DFT results

At the r²SCAN+rVV10 level, ZnAg2SiTeS3 (P1, triclinic) shows a volume of 22.3 Å³ per atom.
At the r2SCAN level, the (100) facet of defect chalcopyrite cadmium gallium sulfide (I-4, tetragonal) shows a γ_surf of 0.58 J/m².
According to r2SCAN, hafnium vanadium oxide (Hf15VO32) (P1, triclinic) has a crystallographic density D_x of 9.82 g cm⁻³, a formation energy with respect to competing phases of 17 meV atom⁻¹ and a cohesive energy of the solid of 7.69 eV/atom.
At the r²SCAN+rVV10 level, tin selenide (Sn2Se5) (P1, triclinic) shows a crystallographic density D_x of 5.63 g cm⁻³, a formation energy with respect to competing phases of 218 meV atom⁻¹, a cohesive energy of the solid of 3.08 eV/atom and a DOS at the Fermi level of 0.28 per eV per atom.
At the r²SCAN+rVV10, without spin-orbit coupling, at 300 K level, potassium yttrium copper sulfide (KY2CuS4) (Cmcm, orthorhombic) shows an electron density-of-states effective mass of 0.97 m0 and a m*_DOS,h of 1.27 m0.
At the r2SCAN level, Ti3GeC2 MAX phase shows a crystallographic density D_x of 5.42 g cm⁻³, a cohesive energy of the solid of 6.48 eV/atom and a DOS at the Fermi level of 0.325 per eV per atom. In the lab, Ti3GeC2 (P63/mmc) shows a density of 5.55 g/cm³ (theoretical density from lattice parameters).
According to r2SCAN, tantalum rhenium boride (TaRe2B) (Cmcm, orthorhombic) has a ΔH_f of -0.47 eV/atom.
According to r2SCAN, the (11-1) facet of palladium boride (Pd4B) (C2/c, monoclinic) has a workfunction of 4.43 eV.